Simulation summary

Al2Cu2Ac (space group #139) | r2SCAN | energy width of the hyperbolic regime: 0.00 eV | CIE 1976 a,b chroma: 3 | CIE 1976 lightness (L*): 78 | a* (+ red, − green): -2 | CIELAB b*: -3 | lowest of the three principal plasma energies: 4.25 eV